Simulation summary

[r2SCAN] Ta3Pt5 (P4/mmm): mean Bader basin volume (Ta) = 12.4 Å³, mean Bader basin volume (Pt) = 18.8 Å³
[r2SCAN] BaB4Se7 (Pmn2_1): mean Bader basin volume (Ba) = 26.7 Å³, mean Bader basin volume (B) = 7.0 Å³, mean Bader basin volume (Se) = 26.3 Å³
[r2SCAN+rVV10] C14H14ClN3O (P-1): mean Bader basin volume (C) = 9.9 Å³, mean Bader basin volume (H) = 5.3 Å³, mean Bader basin volume (O) = 15.6 Å³, mean Bader basin volume (N) = 14.0 Å³, mean Bader basin volume (Cl) = 37.1 Å³
[r2SCAN+rVV10] C20H22Ag2F12O4S4 (P-1): mean Bader basin volume (Ag) = 20.6 Å³, mean Bader basin volume (H) = 6.0 Å³, mean Bader basin volume (C) = 7.7 Å³, mean Bader basin volume (O) = 16.0 Å³, mean Bader basin volume (S) = 22.3 Å³, mean Bader basin volume (F) = 14.9 Å³
[r2SCAN] Ba4Sc3UO12 (Im-3m): mean Bader basin volume (Ba) = 22.8 Å³, mean Bader basin volume (Sc) = 8.3 Å³, mean Bader basin volume (U) = 13.3 Å³, mean Bader basin volume (O) = 14.0 Å³
[r2SCAN] LaMgNi10 (Pmmm): mean Bader basin volume (La) = 19.0 Å³, mean Bader basin volume (Mg) = 6.0 Å³, mean Bader basin volume (Ni) = 13.4 Å³
[r2SCAN] ordered CaGa0.5Al3.5 (P4mm): mean Bader basin volume (Ca) = 15.0 Å³, mean Bader basin volume (Ga) = 32.5 Å³, mean Bader basin volume (Al) = 20.0 Å³
[r2SCAN] RhIrP (F-43m): mean Bader basin volume (Rh) = 14.4 Å³, mean Bader basin volume (Ir) = 16.9 Å³, mean Bader basin volume (P) = 10.8 Å³
[r2SCAN] Sc3P (Pnma): mean Bader basin volume (Sc) = 17.9 Å³, mean Bader basin volume (P) = 28.8 Å³
[r2SCAN+rVV10] Ba3Mg2Bi4 (C2/m): mean Bader basin volume (Ba) = 30.4 Å³, mean Bader basin volume (Mg) = 8.9 Å³, mean Bader basin volume (Bi) = 53.7 Å³
[r2SCAN+rVV10] Na2ZnGeSe4 (I-4): mean Bader basin volume (Na) = 10.7 Å³, mean Bader basin volume (Zn) = 14.7 Å³, mean Bader basin volume (Ge) = 15.5 Å³, mean Bader basin volume (Se) = 38.4 Å³
[r2SCAN] Ti3AuC (Cmcm): mean Bader basin volume (Ti) = 10.7 Å³, mean Bader basin volume (Au) = 27.0 Å³, mean Bader basin volume (C) = 13.8 Å³
[r2SCAN] C15 TaCo2 (Fd-3m): mean Bader basin volume (Ta) = 14.6 Å³, mean Bader basin volume (Co) = 12.0 Å³
[r2SCAN] Pd6BiSb (Pmma): mean Bader basin volume (Pd) = 16.2 Å³, mean Bader basin volume (Bi) = 18.8 Å³, mean Bader basin volume (Sb) = 17.9 Å³
[r2SCAN] SrTiV2O8 (C2/c): mean Bader basin volume (Sr) = 17.6 Å³, mean Bader basin volume (Ti) = 6.8 Å³, mean Bader basin volume (V) = 7.5 Å³, mean Bader basin volume (O) = 16.3 Å³
[r2SCAN] Sr2GaGe3 (Cm): mean Bader basin volume (Sr) = 20.3 Å³, mean Bader basin volume (Ga) = 25.1 Å³, mean Bader basin volume (Ge) = 28.6 Å³
[r2SCAN] beta-magnesium arsenide (P-3m1): mean Bader basin volume (Mg) = 6.7 Å³, mean Bader basin volume (As) = 42.9 Å³
[r2SCAN] CuNbS3 (Cmcm): mean Bader basin volume (Cu) = 12.3 Å³, mean Bader basin volume (Nb) = 11.8 Å³, mean Bader basin volume (S) = 19.6 Å³
[r2SCAN] Mg3PdAg (Cmcm): mean Bader basin volume (Mg) = 7.5 Å³, mean Bader basin volume (Pd) = 35.3 Å³, mean Bader basin volume (Ag) = 31.5 Å³
[r2SCAN] YAuSi (Immm): mean Bader basin volume (Y) = 15.4 Å³, mean Bader basin volume (Au) = 26.6 Å³, mean Bader basin volume (Si) = 19.8 Å³
[r2SCAN] Y8CAs3S3 (R-3m): mean Bader basin volume (Y) = 18.1 Å³, mean Bader basin volume (C) = 22.3 Å³, mean Bader basin volume (As) = 33.4 Å³, mean Bader basin volume (S) = 28.9 Å³
[r2SCAN+rVV10] La2YHfAs4 (P2/m): mean Bader basin volume (La) = 22.3 Å³, mean Bader basin volume (Y) = 15.4 Å³, mean Bader basin volume (Hf) = 15.3 Å³, mean Bader basin volume (As) = 31.4 Å³
[r2SCAN] BaSn(IO3)6 (R3): mean Bader basin volume (Ba) = 25.1 Å³, mean Bader basin volume (Sn) = 9.9 Å³, mean Bader basin volume (I) = 16.2 Å³, mean Bader basin volume (O) = 15.4 Å³
[r2SCAN+rVV10] CsK3Tl2Br6 (C2/m): mean Bader basin volume (Cs) = 38.4 Å³, mean Bader basin volume (K) = 22.1 Å³, mean Bader basin volume (Tl) = 34.5 Å³, mean Bader basin volume (Br) = 45.2 Å³